With DFT (LDA), we obtain for AgSnAs (R-3m) (remark: doubtful: it includes the strain energy of another functional's geometry) a formation energy from the elements of 0.09 eV atom⁻¹.
With DFT (PBEsol), we obtain for triclinic K2H4SnS2O10 (P-1, no. 2) a formation energy from the elements of -1.53 eV atom⁻¹.
With DFT (r2SCAN), we obtain for trigonal ZrNb2Si2C5 (P3m1, no. 156) a formation energy from the elements of -0.06 eV atom⁻¹.
With rev-vdW-DF2, we obtain for monoclinic Hf2MoSnTe6S2 (P2/m, no. 10) a formation energy from the elements of -0.57 eV atom⁻¹.
Calculations on hexagonal Sc3Pd2Zn3Ga (P-6, no. 174) with r²SCAN+SOC yield a formation energy from the elements of -0.67 eV atom⁻¹.
With DFT (r2SCAN), we obtain for Ga4SbAs3 (Cm) a formation energy from the elements of -0.36 eV atom⁻¹.
Calculations on Zn3Hg5Se4Te4 (Cm) with DFT (LDA) (remark: doubtful: it includes the strain energy of another functional's geometry) yield a formation energy from the elements of -0.23 eV atom⁻¹.
Calculations on orthorhombic Cd3CaO4 (Cmmm, no. 65) with MACE-MPA-0 (machine-learned potential) yield a formation energy from the elements of -1.65 eV atom⁻¹.
Calculations on FeCu2Al4 (I4/mmm) with OFR2 (remark: doubtful: it includes the strain energy of another functional's geometry) yield a formation energy from the elements of -0.24 eV atom⁻¹.
Calculations on HfTi3Ge2 (P-3m1) with DFT (PBEsol) yield a formation energy from the elements of -0.55 eV atom⁻¹.
With hybrid DFT (HSE06), we obtain for hexagonal NbPd2Al (P6_3/mmc, no. 194) (remark: doubtful: it includes the strain energy of another functional's geometry) a formation energy from the elements of -0.59 eV atom⁻¹.
With DFT (PBEsol), we obtain for Co4LiGaGe2 (P4/mmm) a formation energy from the elements of -0.26 eV atom⁻¹.
Calculations on trigonal NbSiC2 (P3m1, no. 156) with DFT (r2SCAN) yield a formation energy from the elements of -0.01 eV atom⁻¹.
With hybrid DFT (HSE06), we obtain for orthorhombic Nb8Rh (Fmmm, no. 69) a formation energy from the elements of -0.17 eV atom⁻¹.
With hybrid DFT (HSE06), we obtain for hexagonal YCuPb (P6_3/mmc, no. 194) a formation energy from the elements of -0.52 eV atom⁻¹.
Calculations on ScIn2YN4 (Pmm2) with WC (remark: doubtful: it includes the strain energy of another functional's geometry) yield a formation energy from the elements of -0.81 eV atom⁻¹.
With vdW-DF, we obtain for Mg3ZnS2Se2 (P3m1) a formation energy from the elements of -1.40 eV atom⁻¹.
Calculations on trigonal MgLaCo2Sb2 (P-3m1, no. 164) with WC yield a formation energy from the elements of -0.43 eV atom⁻¹.
Calculations on monoclinic CoNi2Ag3In6 (Pm, no. 6) with DFT (PBEsol) yield a formation energy from the elements of -0.02 eV atom⁻¹.
Calculations on tetragonal PbZnS2 (I-42d, no. 122) with DFT (LDA) (remark: doubtful: it includes the strain energy of another functional's geometry) yield a formation energy from the elements of -0.58 eV atom⁻¹.
With DFT (LDA), we obtain for tetragonal BaMg2AgSi (I4mm, no. 107) a formation energy from the elements of -0.35 eV atom⁻¹.
Calculations on tetragonal Zr3Ni2Cu (P4/mmm, no. 123) with DFT (PBEsol) yield a formation energy from the elements of -0.29 eV atom⁻¹.
With r²SCAN+rVV10, we obtain for C10H8Br2F2N2Pd (P-1) (remark: doubtful: it includes the strain energy of another functional's geometry) a formation energy from the elements of -0.24 eV atom⁻¹.
Calculations on trigonal NbSeS (P-3m1, no. 164) (P-3m1 order with 12% unlike pairs) with rSCAN (remark: doubtful: it includes the strain energy of another functional's geometry) yield a formation energy from the elements of -1.08 eV atom⁻¹.